α-quartz SiO2(10-10) with 7.6 vicinal silanols per nm², surface O atom (bonded to H and Si, and to In of the adsorbate; donating an H bond to O; level with the adsorbate-free surface's top heavy atom) beside intact adsorbed InMe3, coverage 0.76 per nm² by r2SCAN ΔSCF on r2SCAN+rVV10 geometries (remark: its lab check passed, but had no case like this) => BE(O 1s) relative to E$_{vac}$ of the surface prior to adsorption (single-line experimental calibration) 538.35 eV, O 1s binding energy shift relative to the substrate peak 0.24 eV, initial-state contribution to the O 1s core-level shift relative to the substrate peak 0.17 eV, ΔBE_final(O 1s) vs. substrate peak 0.07 eV
Al2O3 on Si(001), O atom (bonded to 3 Al at 1.72 to 2.02 Å; 2.4 Å from the defect's centre; 2.3 Å into the amorphous Al2O3 from the interface) at an O vacancy (charge 0; 3.8 Å into the amorphous Al2O3 from the interface) in a stack by PBEsol ΔSCF on HSE06 geometries (remark: atoms' shifts narrowly missed their lab check; one small model of the interface; includes a wider rearrangement of the stack) => O 1s CLS vs. mean BE inside defect-free a-Al$_2$O$_3$ -0.91 eV, initial-state contribution to the O 1s core-level shift relative to the mean line position inside defect-free amorphous Al$_2$O$_3$ -0.51 eV, core-hole relaxation contribution to the O 1s chemical shift vs. the defect-free a-Al$_2$O$_3$ interior average -0.40 eV
gas-phase dissociation Zr(NHMe)(NMe2)3 → Zr(NHMe)(NMe2)2 + NMe2 by ωB97M-V//ωB97X-D3(BJ) (remark: not checked against measurements) => BDE at 0 K 3.76 eV
pristine C54 TiSi$_2$(001), C atom (bonded to 2 F and 2 C; one of 4 alike) of intact adsorbed octafluorocyclobutane, surface coverage 0.64 nm⁻² by RPBE ΔSCF on r2SCAN+rVV10 geometries (remark: its lab check passed, but had no case like this; the thin slab distorts; the surface is metastable, as it has a lower form; at best metastable, as a reacted form is lower) => C 1s BE (vs. E$_F$, one-point calibration to experiment) 290.54 eV
bare GaN(10-10), reaction AlMe3 → AlMe2* + Me* (dissociative adsorption), cell area 0.99 nm² by r2SCAN+rVV10 => d_Al–N (newly formed bond, final state) 1.86 angstrom, d_C–Ga (newly formed bond, final state) 2.00 angstrom
non-crystalline In–Ga–Zn oxide with [In]:[Ga]:[Zn] = 1:2:1, O vacancy holding one H (charge 0; as H on metal; the missing O was bonded to 2 Ga and 1 Zn; nearest metals Ga at 1.7 Å, Ga at 1.9 Å, Zn at 2.6 Å, Ga at 3.0 Å and Ga at 3.2 Å) by r2SCAN (remark: not checked against measurements; a learned potential made the glass; it may ionize in a larger cell; this form is never the stable one in HSE06) => square root of the second central moment of the full EPR spectrum due to In, Ga and H hyperfine interactions 142.5 mT, standard deviation σ of the entire In, Ga and H hyperfine pattern in ESR after removing the nucleus with the largest contribution 33.3 mT, participation ratio (PR) of the spin density as a fraction of a roughly 170-atom cell 0.034
thermal ALD of TiSi on Si-terminated TiSi(210) (axes b < c < a) from Ti(CH3)2Cp2, then SiH2Cl2, doses: 10 Pa for 2 s then 100 Pa for 10 s, with 5 s purges by a mean-field microkinetic model on RPBE//rev-vdW-DF2 (worse than guessing on published processes) (remark: this model missed its lab check; growth from the precursor alone may be false; the model has no sink for the precursor's carbon, so any that stays limits growth; some by-products' volatility is assumed; no growth of TiSi; that may be false, as this functional puts deposition too far uphill) => net number of Si atoms deposited per unit area per cycle at 100 °C 0.00 atoms/nm², net number of Ti atoms deposited per unit area per cycle at 100 °C 0.00 atoms/nm², net number of Si atoms deposited per unit area per cycle at 200 °C 0.00 atoms/nm², net number of Ti atoms deposited per unit area per cycle at 200 °C 0.00 atoms/nm², net number of Si atoms deposited per unit area per cycle at 300 °C 0.00 atoms/nm², net number of Ti atoms deposited per unit area per cycle at 300 °C 0.00 atoms/nm²
reactant adduct in the vapor-phase ligand-exchange step PtCl2(CO)2 + Al(C2H5)3 → Pt(C2H5)Cl(CO)2 + Al(C2H5)2Cl, singlet state by ωB97X-D3(BJ) => Al-Cl internuclear distance for the bond formed in going from reactants to products 2.51 angstrom, Mayer bond order for the aluminum–chlorine bond established in the course of the reaction 0.36